Computed values

o-Hf₀.₅Zr₀.₅O₂ (Pca2₁, polar), (111) thin film, in-plane biaxial strain 0%, one Hf₁₆Zr₁₆O₆₄ quasirandom supercell, homogeneous ferroelectric switching along the polar/spacer layer-exchange path / LDA (remark: not checked against measurements) / half the switched polarization along c: 56.6 μC cm⁻²
gaseous CuCl(NH3), name: amminechlorocopper / binary-encounter-Bethe (BEB) theory on Hartree-Fock orbitals with an ωB97M-V threshold (remark: not checked against measurements; its ionization threshold is unsure; Hartree-Fock's electronic state may differ from DFT's) / Maxwellian electron-impact ionization rate coefficient at T_e = 2 eV: 4.7e-16 m³/s / Maxwellian electron-impact ionization rate coefficient at T_e = 3 eV: 3e-15 m³/s / Maxwellian electron-impact ionization rate coefficient at T_e = 5 eV: 1.6e-14 m³/s / Maxwellian electron-impact ionization rate coefficient at T_e = 10 eV: 7e-14 m³/s
Co(PF₃)* dissociation to Co* + PF₃* over Al/Co-terminated CoAl(110) / rev-vdW-DF2 (remark: the saddle has no imaginary mode on a rigid slab; an earlier saddle may be higher; the saddle is mainly another motion than the bond's breaking) / breaking Co-F bond distance at the TS: 2.19 Å / net QTAIM charge on the adsorbate in the transition state: -0.52 e / change in forward activation energy on including zero-point energy: 0.00 eV
InP (F-43m) with O on 3.7% of the P sites (7.3×10²⁰ cm⁻³), periodic array of neutral dopants, at the undoped r2SCAN+rVV10 lattice, no spin-orbit coupling / TASK on r2SCAN geometries (remark: not checked against measurements; its carriers are neither clearly free nor bound) / host-core-aligned shift of the valence band maximum (VBM) with doping: -0.062 eV / spectral weight retained by the valence band edge: 93 % / proportion of the VBM wavefunction residing on O: 0.8 %